## dissociation of adsorbed Al(CH3)3F into adsorbed Al(CH3)3 and F on W(110)
harmonic transition-state theory on RPBE//rev-vdW-DF2 results
remark: a pose with a barely broken bond is lower; only an estimate, as no saddle converged
log10 of the forward rate constant in s⁻¹ (200 °C): 11.6
log10 of the forward rate constant in s⁻¹ (300 °C): 11.9
log10 of the forward rate constant in s⁻¹ (400 °C): 12.0